DFT results

Within PET-OMAD-S (machine-learned potential), Al$_2$BiInP$_2$ (Cm, monoclinic) is found to have a bulk modulus K of 60 GPa. Cd$_2$Rb$_2$S$_4$Sr (C2/m, monoclinic) ((001)-plane biaxial strain: +1%) was studied in GGA-PBEsol (remark: without LO-TO splitting), where its highest Γ-point phonon frequency equals 290 1/cm. ilmenite-type ZnSnO3 (R-3) (+3.6% uniaxial strain along [0001]) was studied in GGA-PBEsol, where its E$_{strain}$ equals 7.681 meV per atom and its uniaxial tensile stress (negative in compression) equals 6.038 GPa. alpha-CdSO4 (Pmn21) (at 8 GPa) was studied in GGA-PBEsol (remark: without LO-TO splitting), where its highest Γ-point phonon frequency equals 1154 1/cm.